AlTi (P4/mmm, No. 123), N trapped at a vacancy of Ti, N coordinated by 2 Al and 3 Ti by PBEsol on rescaled r2SCAN geometries (remark: not checked against measurements; run without spin, though r2SCAN would give the crystal moments; a site further from the vacancy may bind it more) -> binding energy of interstitial N to the vacancy (positive if they attract, without zero-point energy) -0.09 eV, binding energy of interstitial N to the vacancy (positive if they attract, with zero-point energy from r2SCAN) -0.08 eV
Ti (P6$_3$/mmc, No. 194), N trapped at a vacancy, nearest neighbors of N: 6 Ti by RPBE on rescaled r2SCAN geometries (remark: not checked against measurements; a site further from the vacancy may bind it more) -> binding energy of interstitial N to the vacancy (positive if they attract, without zero-point energy) -0.12 eV, binding energy of interstitial N to the vacancy (positive if they attract, with zero-point energy from r2SCAN) -0.12 eV
AlNi (Pm$\bar{3}$m, No. 221), N trapped at a vacancy of Ni, N coordinated by 1 Ni and 4 Al by r2SCAN+rVV10 on rescaled r2SCAN geometries (remark: not checked against measurements) -> binding energy of interstitial N to the vacancy (positive if they attract, without zero-point energy) 1.05 eV, binding energy of interstitial N to the vacancy (positive if they attract, with zero-point energy from r2SCAN) 1.06 eV
Hf (P6$_3$/mmc, No. 194), N trapped at a vacancy, nearest neighbors of N: 5 Hf by PBEsol on rescaled r2SCAN geometries (remark: not checked against measurements; a site further from the vacancy may bind it more) -> binding energy of interstitial N to the vacancy (positive if they attract, without zero-point energy) -0.53 eV, binding energy of interstitial N to the vacancy (positive if they attract, with zero-point energy from r2SCAN) -0.52 eV
Ir (Fm$\bar{3}$m, No. 225), N trapped at a vacancy, nearest neighbors of N: 3 Ir by DFT (r2SCAN) (remark: not checked against measurements) -> binding energy of interstitial N to the vacancy (positive if they attract, without zero-point energy) 0.81 eV, binding energy of interstitial N to the vacancy (positive if they attract, with zero-point energy) 0.85 eV
IrSi (Pnma, No. 62), N trapped at a vacancy of Ir, N coordinated by 3 Si and 1 Ir by RPBE on rescaled r2SCAN geometries (remark: not checked against measurements) -> binding energy of interstitial N to the vacancy (positive if they attract, without zero-point energy) 1.61 eV, binding energy of interstitial N to the vacancy (positive if they attract, with zero-point energy from r2SCAN) 1.62 eV
Al$_2$Cu (I4/mcm, No. 140), N trapped at a vacancy of Al, nearest neighbors of N: 4 Al by DFT (r2SCAN) (remark: not checked against measurements) -> binding energy of interstitial N to the vacancy (positive if they attract, without zero-point energy) 0.25 eV, binding energy of interstitial N to the vacancy (positive if they attract, with zero-point energy) 0.25 eV
Ru (P63/mmc), N trapped at a vacancy, N next to 3 Ru by r2SCAN+rVV10 on rescaled r2SCAN geometries (remark: not checked against measurements) -> binding energy of interstitial N to the vacancy (positive if they attract, without zero-point energy) 1.30 eV, binding energy of interstitial N to the vacancy (positive if they attract, with zero-point energy from r2SCAN) 1.31 eV
Pd2Si (P-62m), N trapped at a vacancy of Pd, the lowest of the inequivalent Pd sites, N next to 2 Si by PBEsol on rescaled r2SCAN geometries (remark: not checked against measurements) -> binding energy of interstitial N to the vacancy (positive if they attract, without zero-point energy) 0.48 eV, binding energy of interstitial N to the vacancy (positive if they attract, with zero-point energy from r2SCAN) 0.46 eV
RhAl (Pm-3m), N trapped at a vacancy of Al, N next to 4 Al and 1 Rh, one Rh atom moved from its own site to a site of Al by r2SCAN+rVV10 on rescaled r2SCAN geometries (remark: not checked against measurements) -> binding energy of interstitial N to the vacancy (positive if they attract, without zero-point energy) 0.21 eV, binding energy of interstitial N to the vacancy (positive if they attract, with zero-point energy from r2SCAN) 0.21 eV
W (Im-3m), N trapped at a vacancy, N next to 5 W by RPBE on rescaled r2SCAN geometries (remark: not checked against measurements) -> binding energy of interstitial N to the vacancy (positive if they attract, without zero-point energy) 2.45 eV, binding energy of interstitial N to the vacancy (positive if they attract, with zero-point energy from r2SCAN) 2.46 eV
Nb (Im$\bar{3}$m, No. 229), N trapped at a vacancy, nearest neighbors of N: 6 Nb by r2SCAN+rVV10 on rescaled r2SCAN geometries (remark: not checked against measurements) -> binding energy of interstitial N to the vacancy (positive if they attract, without zero-point energy) 0.31 eV, binding energy of interstitial N to the vacancy (positive if they attract, with zero-point energy from r2SCAN) 0.31 eV
RhSi (Pnma), N trapped at a vacancy of Si, N next to 2 Si and 3 Rh by PBEsol on rescaled r2SCAN geometries (remark: not checked against measurements) -> binding energy of interstitial N to the vacancy (positive if they attract, without zero-point energy) 1.08 eV, binding energy of interstitial N to the vacancy (positive if they attract, with zero-point energy from r2SCAN) 1.13 eV
OsAl (Pm-3m), N trapped at a vacancy of Al, N next to 2 Al and 3 Os, one Os atom moved from its own site to a site of Al by r2SCAN+rVV10 on rescaled r2SCAN geometries (remark: not checked against measurements; the lone vacancy reconstructs, with one Os atom moved from its own site to a site of Al) -> binding energy of interstitial N to the vacancy (positive if they attract, without zero-point energy) 0.78 eV, binding energy of interstitial N to the vacancy (positive if they attract, with zero-point energy from r2SCAN) 0.78 eV
TaC (Fm-3m), N trapped at a vacancy of C, N next to 6 Ta by PBEsol on rescaled r2SCAN geometries (remark: not checked against measurements) -> binding energy of interstitial N to the vacancy (positive if they attract, without zero-point energy) 5.20 eV, binding energy of interstitial N to the vacancy (positive if they attract, with zero-point energy from r2SCAN) 5.26 eV
NiSi (Pnma, No. 62), N trapped at a vacancy of Si, 2 Si and 2 Ni around N, with one Ni hop giving V_Ni + Ni_Si by r2SCAN+rVV10 on rescaled r2SCAN geometries (remark: not checked against measurements) -> binding energy of interstitial N to the vacancy (positive if they attract, without zero-point energy) 0.73 eV, binding energy of interstitial N to the vacancy (positive if they attract, with zero-point energy from r2SCAN) 0.73 eV